Simulation summary

An As-on-Te substitution (As_Te) (site 2 of 2) in Cu2CdSnSTe3 (space group Cm, No. 8) (1 out of 12) was studied in HSE06 (remark: doubtful: it includes the strain energy of another functional's geometry), where its ΔE_sub equals 1.22 eV.

A Lu-on-Sr substitution (Lu_Sr) in tetragonal SrHfO3 (1 out of 6) was studied in r2SCAN+D3(BJ)-ATM (remark: doubtful: the cell's symmetry or starting geometry may have kept it from a lower structure), where its ΔE_sub equals 2.65 eV.

A Nb-on-Ti substitution (Nb_Ti) (site 3 of 3) in TiWCN (space group P3, No. 143) (1 out of 9) was studied in r2SCAN+rVV10, where its ΔE_sub equals 0.19 eV.

A Zn-on-Si substitution (Zn_Si) in La2Ni2GeSi (space group P4mm, No. 99) (1 out of 4) was studied in r2SCAN+rVV10+SOC, where its ΔE_sub equals 1.15 eV.

In substituting for Hg in HgMgSeTe (space group R3m) (1 in 7) was studied in r2SCAN (remark: doubtful), where its ΔE_sub equals -0.48 eV.

Within vdW-DF3-opt1, a substitutional Ge atom (Ge_C) in 3R graphite (C) (1 out of 64) is found to have a ΔE_sub of 5.67 eV.

Cl substituting for C (next to 6 Ti) in Ti3TaGa2C2 (space group P3m1) (1 in 8) was studied in r2SCAN (remark: doubtful), where its ΔE_sub equals 1.80 eV.

Co substituting for Cu (6-fold site) in CaCu4P2 (space group R-3m) (1 in 16) was studied in r2SCAN, where its ΔE_sub equals 0.52 eV.

Within LDA, In substituting for Mg in MgSc3Au2 (space group Pmc21) (1 in 4) (remark: doubtful: it includes the strain energy of another functional's geometry) is found to have a ΔE_sub of -0.29 eV.

A Sb-on-Ag substitution (Sb_Ag) (6-fold site) in Ag5Se4 (space group I4/m, No. 87) (1 out of 15) was studied in HSE06 (remark: doubtful: it includes the strain energy of another functional's geometry), where its ΔE_sub equals -0.89 eV.

A Ge-on-As substitution (Ge_As) (site 4 of 4) in Ga7AlP4As4 (space group P3m1, No. 156) (1 out of 12) was studied in LDA (remark: doubtful: it includes the strain energy of another functional's geometry), where its ΔE_sub equals 1.15 eV.

Within vdW-DF3-opt1, an In-on-Ge substitution (In_Ge) in Sc2CoAl4Ge2 (space group I4/mmm, No. 139) (1 out of 8) (remark: doubtful: it includes the strain energy of another functional's geometry) is found to have a ΔE_sub of 1.05 eV.

A Sb-on-As substitution (Sb_As) (site 1 of 4) in anorpiment (As2S3) (space group P-1, No. 2) (1 out of 16) was studied in HSE06+D3(BJ) (remark: doubtful: it includes the strain energy of another functional's geometry), where its ΔE_sub equals -0.24 eV.

Within HSE06, a Se-on-Te substitution (Se_Te) (3-fold site) in AgTe3I (space group Pmna, No. 53) (1 out of 24) (remark: doubtful: it includes the strain energy of another functional's geometry) is found to have a ΔE_sub of 0.03 eV.

An Al-on-Zn substitution (Al_Zn) (next to 1 Ge and 4 Zn) in Sr2Zn5Ge3 (space group Cmm2, No. 35) (1 out of 15) was studied in HSE06 (remark: doubtful), where its ΔE_sub equals -0.06 eV.

K substituting for Ba (9-fold site) in Ba3SrPt2O9 (space group P-3m1) (1 in 6) was studied in PET-OMAD-S (machine-learned potential), where its ΔE_sub equals 3.70 eV.

A Pb-on-Sr substitution (Pb_Sr) in Sr2SnO4 (space group Cmce, No. 64) (1 out of 8) was studied in r2SCAN, where its ΔE_sub equals 4.17 eV.

Within r2SCAN, a La-on-Th substitution (La_Th) (4-fold site) in Th3N4 (space group R-3m, No. 166) (1 out of 21) is found to have a ΔE_sub of 2.03 eV.

Within MACE-MPA-0+D3(BJ) (machine-learned potential), a P-on-O substitution (P_O) in alpha-BeO (1 out of 36) is found to have a ΔE_sub of 10.36 eV.

Within r2SCAN, a Bi-on-Se substitution (Bi_Se) (site 1 of 6) in MgCd2Se3 (space group P1, No. 1) (1 out of 12) is found to have a ΔE_sub of 3.28 eV.

A Li-on-Cu substitution (Li_Cu) in AgCuIn4 (space group Cccm, No. 66) (1 out of 6) was studied in PBEsol, where its ΔE_sub equals -0.57 eV.

Within BLYP, a Sb-on-Mg substitution (Sb_Mg) in double perovskite Ba2MgMoO6 (1 out of 4) (remark: doubtful: it includes the strain energy of another functional's geometry) is found to have a ΔE_sub of 7.97 eV.

A Ga-on-Al substitution (Ga_Al) (site 4 of 5) in La2AgAl7 (space group P4mm, No. 99) (1 out of 28) was studied in r2SCAN+SOC (remark: doubtful: it includes the strain energy of another functional's geometry), where its ΔE_sub equals -0.16 eV.

An As-on-P substitution (As_P) in Cd3PI3 (space group Pm, No. 6) (1 out of 4) was studied in HSE06, where its ΔE_sub equals -0.08 eV.